Q: What does vdW-DF2 give for rhombohedral SrBaPBr (space group R3m) (remark: without LO-TO splitting)?
A: The top zone-centre optical mode is 229 1/cm.

Q: What does PBEsol give for tetragonal Ga₂ZnY (space group P4/mmm)?
A: The lowest optical phonon frequency at Γ (imaginary shown as negative) is 79.50 1/cm.

Task: estimate the HSEsol result for tetragonal AlIr₂ZrY (space group I4̄m2).
Answer: calculated VBM–CBM gap 0.00 eV

Q: What does r2SCAN give for Ba3Sr5Sn16 (space group Pm)?
A: The isotropic shear modulus μ (Hill approximation) is 12.67 GPa, the Young's modulus (Voigt–Reuss–Hill average) is 31.98 GPa, the highest Γ-point phonon frequency of the simulation cell is 193.9 1/cm, the enthalpy of mixing ΔH_mix from the Pnma end members BaSn₂ and SrSn₂ is 23.89 meV atom⁻¹, the Poisson's ratio ν_H in the Hill approximation is 0.262 and the polycrystalline longitudinal elastic wave velocity v_l is 2.695 km/s.

Task: estimate the PBEsol result for hexagonal Ga₂CuMg₆ (space group P6̄2m) (remark: without LO-TO splitting).
Answer: top zone-centre optical mode 260 1/cm

Task: estimate the HSE06 result for orthorhombic Ga₄In₂PAs₅ (space group Pmm2) (-3.6% [001] uniaxial strain, lateral dimensions fixed).
Answer: calculated minimum direct band gap 1.244 eV, strain energy per atom 10.91 meV atom⁻¹ and σ (uniaxial, tension positive) -4.054 GPa

Task: estimate the LDA result for WMoRu3Ag3 (space group Amm2) (on the lattice of WMoRu3Ir3).
Answer: density of states within about 0.2 eV of the Fermi energy 0.634 states/eV per atom

Task: estimate the HSE06 result for rhombohedral ZrLa₂CaO₆ (space group R3) (remark: doubtful).
Answer: orientationally averaged effective hole mass (harmonic average) 2.255 m_0

Q: What does HSE06 give for Zn2STe (space group P3m1) (+2% uniaxial strain along [11-20])?
A: The calculated VBM–CBM gap is 1.25 eV.
In experiments on unstrained ZnS0.5Te0.5 (alloy), the band gap is 2.36 eV.

Task: estimate the HSE06 result for tetragonal AlNi₇ (space group I4/mmm) (+0.75% (100) biaxial strain) (remark: doubtful).
Answer: strain energy per atom -1.488 meV atom⁻¹ and avg. in-plane stress (+ = tension) 1.854 GPa

Task: estimate the optB86b-vdW result for Rb2NaTa3O9 (space group P-3m1) (remark: doubtful: it includes the strain energy of another functional's geometry).
Answer: ΔE_f -2.83 eV/atom

Task: estimate the PBEsol result for tetragonal Bi₃Mg₄Rb (space group P4/mmm) (remark: doubtful: two programs disagree under PBEsol).
Answer: volume per atom 32.1 Å^3/atom

Q: What does r2SCAN+D3(BJ) give for B3 beryllium telluride?
A: The volume per atom is 22.2 Å^3/atom.

Q: What does EAM (force field) give for orthorhombic Mo₄WTa (space group Cmmm)?
A: The volume per atom is 16.0 Å^3/atom.

Q: What does r2SCAN+SOC give for V3Mo (space group Fm-3m)?
A: The density of states within about 0.2 eV of the Fermi energy is 1.407 states/eV per atom.

Task: estimate the TASK result for cubic lithium oxide (Li₂O) (space group Fm3̄m) (+1% [001] uniaxial strain, lateral dimensions fixed).
Answer: calculated VBM–CBM gap 7.10 eV
Experimentally, unstrained Li2O (Fm-3m) has a band gap of 8.0 eV (single crystal).

Task: estimate the r2SCAN+SOC result for orthorhombic K₄IBrCl₂F₄ (space group Amm2) (-4.5% (001) biaxial strain).
Answer: calculated VBM–CBM gap 1.99 eV

Task: estimate the r2SCAN result for tetragonal ordered FeSi₀.₅Ge₀.₅ (space group P4/mmm).
Answer: ΔE_f 0.07 eV/atom

Task: estimate the PET-OMAD-S (machine-learned potential) result for CrVO4-type thallium(III) phosphate.
Answer: isotropic shear modulus μ (Hill approximation) 31.27 GPa, Young's modulus (Voigt–Reuss–Hill average) 81.46 GPa, Poisson's ratio ν_H in the Hill approximation 0.303, polycrystalline longitudinal elastic wave velocity v_l 4.203 km/s, isotropic aggregate V_S 2.236 km/s and elastic Debye temperature θ_D 314.4 K

Q: What does PBEsol give for orthorhombic IrCoGe₂ (space group Pmn2₁) (-1% axial strain in the [010] direction) (remark: without LO-TO splitting)?
A: The top zone-centre optical mode is 287 1/cm.

Q: What does PBEsol give for LuScIn2N4 (space group P2/m)?
A: The calculated minimum direct band gap is 1.982 eV.

Task: estimate the HSE06 result for NaAg3TiS4 (space group P-43m).
Answer: calculated minimum direct band gap 2.902 eV

Task: estimate the LDA result for Lu8Si5C (space group I-4) (remark: doubtful: it includes the strain energy of another functional's geometry).
Answer: ΔE_f -0.58 eV/atom

Task: estimate the HSE06 result for cubic ordered Ba₀.₂₅Sr₀.₇₅O (space group Pm3̄m) (+2% (001) biaxial strain).
Answer: calculated minimum direct band gap 3.758 eV, strain energy per atom 7.358 meV atom⁻¹ and avg. in-plane stress (+ = tension) 3.074 GPa